{"compound": "CuGa2AsS2", "space_group": "I-4m2", "method": "derived from HSE06, and from the study of doping limits (r2SCAN, against HSE06's band edges)", "Fermi energy range ΔEF between the two doping limits [eV]": 1.24}
{"compound": "Y17Zr6WO36", "space_group": "P1", "method": "DFT (r2SCAN)", "crystal density [g/cm³]": 5.40, "formation energy with respect to competing phases [meV per atom]": 142, "E_coh [eV/atom]": 7.18}
{"compound": "Ca2LaSnN", "space_group": "P4/mmm", "method": "r2SCAN+rVV10", "K0 [GPa]": 68}
{"compound": "ilmenite-type TiSnO3", "space_group": "R-3", "method": "r2SCAN+U+rVV10", "cell volume per atom [Å3/atom]": 15.2}
{"compound": "AgZnGaS3", "space_group": "Cm", "method": "hybrid DFT (HSE06)", "ΔEf [eV/atom]": -0.73}
{"compound": "high-temperature Ru2Ge3", "system": "interstitial He", "method": "DFT (r2SCAN)", "He binding energy (one added atom) [eV]": -2.78, "change in cell volume induced by one extra helium atom [Å³]": 6.4, "difference in total cell magnetic moment (with minus without one interstitial He atom) [μ_B]": 0.00}
{"compound": "Sr2BeN2", "space_group": "C2/m", "method": "hybrid DFT (HSE06)", "ΔEf [eV/atom]": -0.72}
{"compound": "Cu2ZnGeTeS3", "space_group": "Cm", "method": "DFT (r2SCAN)", "crystal density [g/cm³]": 4.96, "formation energy with respect to competing phases [meV per atom]": 52, "E_coh [eV/atom]": 3.46}
{"compound": "(2 2 1) Li2LaCu9 surface", "space_group": "P4/mbm", "method": "DFT (r2SCAN)", "energy of hydrogen adsorption with the regularized-restored SCAN (r²SCAN) functional [eV]": -0.54, "energy of sulfur adsorption with the regularized-restored SCAN (r²SCAN) functional [eV]": -2.53, "r2SCAN adsorption energy of H relative to that of S [eV]": 1.99}
{"compound": "IrSi64", "space_group": "R-3m", "method": "DFT (r2SCAN)", "shear modulus G [GPa]": 60, "Young's modulus (Y) [GPa]": 149}
{"compound": "ThCo2Ni3", "space_group": "Cmmm", "method": "DFT (r2SCAN)", "cell volume per atom [Å3/atom]": 13.9}
{"compound": "(0 1 0) HoRuGe surface", "space_group": "Pnma", "method": "RPA, on RPBE's structures", "RPA adsorption energy of H [eV]": -0.76}